1. Li2IrCuH6 (space group P-3m1, No. 164), 193Ir nuclear gamma resonance (NGR) spectrum: DFT (r2SCAN) isomer shift (IS) at the Ir site relative to Ir metal 0.42 mm/s
2. BaIrAl2 (space group R3m, No. 160), 193Ir nuclear gamma resonance (NGR) spectrum: DFT (r2SCAN) isomer shift (IS) at the Ir site relative to Ir metal 1.03 mm/s